DFT results

r2SCAN meta-GGA predicts that KRb2CsH4 [P4/mmm] (biaxial ε_∥ = -3%, (001) plane) has an average volume per atom of 26.3 A^3/atom. r2SCAN+D3(BJ) predicts that HfSn4S4Se6 [P3m1] has a hole conductivity effective mass (directional harmonic mean) of 0.647 m₀. r2SCAN meta-GGA gives AlGaB2Sb4 [Pmm2] (biaxial ε_∥ = +1%, (001) plane) a total energy per atom referenced to zero strain of 1.884 meV atom⁻¹ and a mean biaxial stress (tension positive) of 1.278 GPa. HSE06 hybrid DFT predicts that AuTi2Hf [P4/mmm] (constrained to the HfZr2Au lattice) has a computed band gap E_g of 0.00 eV. GGA-PBEsol gives scheelite calcium wolframate (uniaxial [001] strain of -1%) a total energy per atom referenced to zero strain of 0.444 meV atom⁻¹ and a uniaxial stress (+ tensile, − compressive) of -1.116 GPa. MACE-MPA-0 (machine-learned potential) predicts that ReSSe [F-43m] has an E_form of -0.50 eV atom⁻¹. GGA-PBEsol predicts that KBe2BO3F2 [R32] (-0.75% biaxial strain in the (10-10) plane) has an ε(0) of 5.7. r2SCAN+D3(BJ) predicts that VTi2C2 [R-3m] has an E_form of -0.78 eV atom⁻¹. HSE06 hybrid DFT gives scandium orthoaluminate [R3c] a computed band gap E_g of 6.68 eV. N12 gives Pb2Au2LiNaTe4 [P2] a hole conductivity effective mass (directional harmonic mean) of 0.556 m₀. PET-MAD-S 1.6 (machine-learned potential) predicts that Mo3Nb [P42/mmc] has a compression modulus of 197 GPa. GGA-PBEsol gives B3N2P [I-4m2] (uniaxial [110] strain of -0.8%) an average volume per atom of 7.6 A^3/atom.